Computed values

Task: estimate the PBEsol on HSE06 geometries result for C on Si's site next to a vacancy of Si in 4H-SiC (space group P63mc) (4H polytype, charge -1, spin 3/2, on the hexagonal site of Si and the quasi-cubic site of Si, about Cs symmetry, nucleus: C with 3 Si at 1.83 Å, 3.63 Å from the atom with the most spin).
Answer: isotropic ¹³C hyperfine coupling constant 37.8 MHz, dipolar ¹³C hyperfine coupling constant T (A∥ = a<sub>iso</sub> + 2T) 13.9 MHz and spin density integrated over the atom's Voronoi cell 0.491 electrons

Q: What does PBEsol on HSE06 geometries give for the nitrogen-vacancy (NV) center (Va<sub>C</sub>–N<sub>C</sub>) in carbon (space group Fd-3m, cubic) (charge -1, spin 1, about C3v symmetry, nucleus: C with 4 C at 1.49 to 1.55 Å, 1.49 Å from the atom with the most spin, mean of 3 alike)?
A: The isotropic ¹³C hyperfine coupling constant is -7.55 MHz, the dipolar ¹³C hyperfine coupling constant T (A∥ = a<sub>iso</sub> + 2T) is 0.69 MHz and the spin density integrated over the atom's Voronoi cell is 0.000 electrons.